First-principles data

Q: What does hybrid DFT (HSE06) give for Sc3CoSn3Ge2 (P-62m, hexagonal)?
A: The enthalpy of formation is -0.39 eV per atom.

Q: What does PET-MAD-S 1.6 (machine-learned potential) give for Cu2SnS3 (P-3m1) (remark: without LO-TO splitting)?
A: The top zone-centre optical mode is 300 cm⁻¹.

Task: estimate the AM05+U result for La2FeGe4 (Amm2).
Answer: net magnetic moment μ 0.23 μB/atom

Q: What does SCAN+rVV10 give for Pb8S3Se4Te (P4/mmm, tetragonal)?
A: The calculated Eg (direct) is 0.182 eV.

Task: estimate the MGGAC result for Ca2HgO2Cl2 (C2/m, monoclinic).
Answer: electron effective mass 0.68 m_e

Q: What does MS2 give for Mo2WCo5Ni4 (Pmm2)?
A: The D(E) averaged from about 0.4 eV below to about 0.4 eV above EF is 1.176 states/eV per atom.

Task: estimate the PBEsol+SOC result for Co6PdNi (Pmm2).
Answer: D(E) averaged from about 0.2 eV below to about 0.2 eV above EF 0.966 states/eV per atom, largest on-site spin moment 1.675 μB and maximum on-site orbital magnetic moment (absolute value) 0.074 μB

Task: estimate the DFT (PBEsol) result for RhCu2Al4 (Cmmm) (-1% biaxial strain in the (001) plane) (remark: doubtful).
Answer: total energy per atom referenced to zero strain 2.555 meV atom⁻¹

Q: What does PET-OMat-S (machine-learned potential) give for Heusler TiRu2Si (-0.5% uniaxial deformation along [110])?
A: The V/N is 13.4 Å^3/atom.

Task: estimate the DFT (PBEsol) result for Fe2CoPd (P-6m2, hexagonal) (using the Fe2CoNi cell parameters).
Answer: net magnetic moment μ 1.52 μB/atom

Q: What does DFT (r2SCAN) give for Cs2NaYbCl6 (Fm-3m, cubic) (under biaxial strain of +2.4% in the (001) plane, other dimensions fixed) (remark: doubtful)?
A: The hole effective mass mh* harmonically averaged over directions is 1.928 m_e.

Q: What does hybrid DFT (HSE06) give for lanthanum stannate pyrochlore?
A: The calculated electronic band gap is 4.48 eV.
In the lab, La2Sn2O7 (Fd-3m) shows an optical gap of 3.93 eV (cubic, hydrothermal powder, 13 nm crystallites, from absorption edge, UV-vis diffuse reflectance).